[r²SCAN+rVV10] wurtzite AlN doped with 33.3% Y on the cation sites, biaxially strained (0%) (0001) film, single Al32Y16N48 SQS, coherent polarization reversal through the layered hexagonal phase: P_sp (half the switching charge along c) = 105.7 μC cm⁻², average anion displacement during polarization switching, measured against the cations = 1.105 Å, effective charge per anion over the polarisation reversal path = -2.99 e